First-principles data

In in place of one Ir atom in the top plane of the Ir(100) surface | BEEF-vdW on rescaled rev-vdW-DF2 geometries (remark: the same calculation in rev-vdW-DF2 missed its lab check on pure metals; the real surface reconstructs, unlike this one) | substitution energy (In taken from gaseous InH3 minus 3/2 H2, Ir returned to solid Ir): -3.49 eV | segregation energy (from the like site 3.8 Å deep, negative if this site is favored): -2.11 eV
one arsenic atom incorporated on the cobalt sublattice of CoSi2 at 3.8 Å below the Co/Si-terminated (110) face | r²SCAN+rVV10 on rescaled rev-vdW-DF2 geometries (remark: the same calculation in rev-vdW-DF2 missed its lab check on pure metals) | substitution energy (As taken from gaseous AsH3 minus 3/2 H2, Co returned to ferromagnetic solid Co): 1.63 eV
single Cl-for-Ti substitution 1.3 Å under the terminating Al plane of Al3Ti(110), chlorine relaxes away from the ideal site | r²SCAN+rVV10 on rescaled rev-vdW-DF2 geometries (remark: the same calculation in rev-vdW-DF2 missed its lab check on pure metals; metastable, as the impurity lies lower away from the site) | substitution energy (Cl taken from gaseous HCl minus ½ H2, Ti returned to solid Ti): 1.92 eV | segregation energy (from the like site 4.0 Å deep, negative if this site is favored): -1.57 eV
S in place of one Nb atom 4.1 Å below the Si-terminated NbSi2(10-12) surface, S relaxes off the site | RPBE on rescaled rev-vdW-DF2 geometries (remark: the same calculation in rev-vdW-DF2 missed its lab check on pure metals) | substitution energy (S taken from gaseous H2S minus H2, Nb returned to solid Nb): 4.44 eV
I in place of one Ru atom 4.3 Å below the Al-terminated RuAl(100) surface | r²SCAN+rVV10 on rescaled rev-vdW-DF2 geometries (remark: the same calculation in rev-vdW-DF2 missed its lab check on pure metals) | substitution energy (I taken from gaseous HI minus ½ H2, Ru returned to solid Ru): 4.08 eV
carbon replacing one silicon atom 2.8 Å beneath the C54-phase TiSi2(131) surface terminated by silicon and titanium, indexed with a < b < c, C off-site after relaxation | r²SCAN+rVV10 on rescaled rev-vdW-DF2 geometries (remark: the same calculation in rev-vdW-DF2 missed its lab check on pure metals) | substitution energy (C taken from gaseous CH4 minus 2 H2, Si returned to solid Si): 3.87 eV | segregation energy (from the like site 4.6 Å deep, negative if this site is favored): -0.38 eV
O in place of one Si atom 4.4 Å below the Co/Si-terminated CoSi(100) surface, O relaxes off the site | r²SCAN+rVV10 on rescaled rev-vdW-DF2 geometries (remark: the same calculation in rev-vdW-DF2 missed its lab check on pure metals; the slab may have a lower magnetic state; the clean slab may be magnetic) | substitution energy (O taken from gaseous H2O minus H2, Si returned to solid Si): 4.12 eV
Cl_Co in CoAl(110) (Al/Co-terminated, site depth 0.2 Å), chlorine relaxes away from the ideal site | RPBE on rescaled rev-vdW-DF2 geometries (remark: the same calculation in rev-vdW-DF2 missed its lab check on pure metals) | substitution energy (Cl taken from gaseous HCl minus ½ H2, Co returned to ferromagnetic solid Co): -0.56 eV | segregation energy (from the like site 4.1 Å deep, negative if this site is favored): -5.90 eV
substitutional Pt at a site 2.5 Å below the Cu(110) surface | r²SCAN+rVV10 on rescaled rev-vdW-DF2 geometries (remark: the same calculation in rev-vdW-DF2 missed its lab check on pure metals; run without spin, though it may be magnetic) | substitution energy (Pt taken from solid Pt, Cu returned to solid Cu): -0.46 eV | segregation energy (from the like site 3.7 Å deep, negative if this site is favored): 0.19 eV
Sn in place of one W atom 5.1 Å below the Si-terminated tetragonal WSi2(112) surface | r²SCAN+rVV10 on rescaled rev-vdW-DF2 geometries (remark: the same calculation in rev-vdW-DF2 missed its lab check on pure metals) | substitution energy (Sn taken from solid α-Sn, W returned to solid W): 4.93 eV
W in place of one Si atom 5.0 Å below the Ni/Si-terminated NiSi(010) surface, axes b < a < c | BEEF-vdW on rescaled rev-vdW-DF2 geometries (remark: the same calculation in rev-vdW-DF2 missed its lab check on pure metals) | substitution energy (W taken from solid W, Si returned to solid Si): 3.15 eV
substitutional Al at a site 4.4 Å below the Mo(110) surface | BEEF-vdW on rescaled rev-vdW-DF2 geometries (remark: the same calculation in rev-vdW-DF2 missed its lab check on pure metals) | substitution energy (Al taken from solid Al, Mo returned to solid Mo): -0.59 eV
single Ge_Ru defect on a site 3.9 Å under the stepped (10-15) surface of Ru | rev-vdW-DF2 (remark: this method missed its lab check on pure metals) | substitution energy (Ge taken from solid Ge, Ru returned to solid Ru): 0.24 eV
Ti(0001) with one top-layer Ti atom replaced by As | rev-vdW-DF2 (remark: this method missed its lab check on pure metals; magnetic, but relaxed without spin) | substitution energy (As taken from gaseous AsH3 minus 3/2 H2, Ti returned to solid Ti): -3.72 eV | segregation energy (from the like site 4.5 Å deep, negative if this site is favored): -1.00 eV
one ruthenium atom incorporated on the aluminum sublattice of Al3Sc at 4.9 Å below the Al/Sc-terminated (111) face | BEEF-vdW on rescaled rev-vdW-DF2 geometries (remark: the same calculation in rev-vdW-DF2 missed its lab check on pure metals) | substitution energy (Ru taken from solid Ru, Al returned to solid Al): -0.18 eV
B-substituted tetragonal MoSi2(110) (one Mo site, 0.1 Å below the Mo/Si-terminated surface), boron relaxes away from the ideal site | RPBE on rescaled rev-vdW-DF2 geometries (remark: the same calculation in rev-vdW-DF2 missed its lab check on pure metals) | substitution energy (B taken from gaseous BH3 minus 3/2 H2, Mo returned to solid Mo): 1.67 eV